{"compound": "SiPBr", "space_group": "Ima2", "system": "uniaxially strained by +2% along [001]", "method": "PBE+D3(BJ)", "longest P–neighbour distance in the first coordination sphere [Å]": 2.155, "mean transverse strain ε_trans [%]": -0.785}
{"compound": "murashkoite (iron monophosphide)", "system": "biaxially strained by +3% in the (001) plane", "method": "PBEsol", "longest P–neighbour distance in the first coordination sphere [Å]": 2.652, "relative change in the (001) interplanar spacing [%]": -1.938}
{"compound": "Sc3RuIr2P3", "space_group": "Amm2", "system": "biaxially strained by -2% in the (010) plane", "method": "PBEsol", "longest P–neighbour distance in the first coordination sphere [Å]": 2.679, "relative change in the (010) interplanar spacing [%]": 1.505}